Simulation summary

Rb2MnZr3S8 (R3m) by r2SCAN+rVV10 -> ΔE_f -1.7 eV atom⁻¹
Cu3Pd4O12 (Im-3) by r²SCAN -> ΔE_f -0.5 eV atom⁻¹
Sc2Hf2Ir3 (R-3m) by r²SCAN -> ΔE_f -1.0 eV atom⁻¹
CsMnInI4 (P21/m) by r2SCAN+U+rVV10 -> ΔE_f -1.0 eV atom⁻¹
CoPt4 (I4/mmm) by r²SCAN -> ΔE_f -0.1 eV atom⁻¹
LiCuV4O12 (C2) by r²SCAN -> ΔE_f -2.2 eV atom⁻¹
Ti2Co2IrPtZn2 (P-4m2) by r²SCAN -> ΔE_f -0.6 eV atom⁻¹
GdTbAg2S4 (Cmm2) by r²SCAN -> ΔE_f -1.6 eV atom⁻¹
CuZn(SeO3)2 (P21/c) by r²SCAN -> ΔE_f -1.0 eV atom⁻¹
UGeH (Cmcm) by r²SCAN -> ΔE_f -0.5 eV atom⁻¹
TlBa2O3Br (P4/nmm) by r²SCAN -> ΔE_f -2.1 eV atom⁻¹
Sc2SnC (P63/mmc) by r²SCAN -> ΔE_f -0.8 eV atom⁻¹